Simulation summary

Crystal; Symmetry; System; Functional; Remark; Surface energy per unit area [J/m²]
Y3Co4; Immm; (001) surface; DFT (r2SCAN); -; 0.86
Gd₂Tl; P6₃/mmc, #194; (101̄2) surface; DFT (r2SCAN); -; 0.99
Na2BaGeO4; P213; (221) surface; DFT (r2SCAN); perhaps lowered by a distortion; 0.43
Heusler Ru₂FeSi; -; (1 1 0) surface; r²SCAN+rVV10; -; 2.83
Y₂PtGe; P2₁/m, #11; (1 0 0) surface; DFT (r2SCAN); -; 0.98
Ti2Sn; P-62m; (30-32) surface; DFT (r2SCAN); -; 1.42
Ga₁₅RuSi₁₆O₄₈; Cm, #8; (1 1 1) surface; DFT (r2SCAN); -; 1.20
Y₂Sc₃Pd₄Si₆; Immm, #71; (1 4 1) surface; DFT (r2SCAN); -; 1.56
Y₃AgN; Imma, #74; (1 0 1) surface; DFT (r2SCAN); -; 1.16
La₂GeS; R3̄m, #166; (101̄7) surface; r²SCAN+rVV10; -; 0.97
In₂AlAs₃; I4̄m2, #119; (1 1 0) surface; r²SCAN+rVV10; -; 0.97
Ti₄N; Cmmm, #65; (1 1 0) surface; r²SCAN+rVV10; -; 2.40